Simulation summary

SnS-type SiGeSe₂ monolayer, SiSe side up and GeSe side down, whole-cell coherent switching, frozen lattice
functional: LDA
remark: not checked against measurements
switching barrier: 38.35 meV per 4-atom cell

SnS-type SnGeS₂ monolayer, GeS side up and SnS side down, whole-cell coherent switching, frozen lattice
functional: PBEsol
remark: not checked against measurements
switching barrier: 76.16 meV per 4-atom cell